{"compound": "low-density a-InGaZnO4 (ρ = 5.24 g/cm³)", "system": "O atom (bonded to 2 In and 1 Ga at 1.84 to 2.10 Å), no defects, quench #6", "method": "r²SCAN with semicore states", "remark": "such values missed their lab check; a learned potential made the glass", "¹⁷O quadrupole coupling constant (C_Q) [MHz]": 5.38}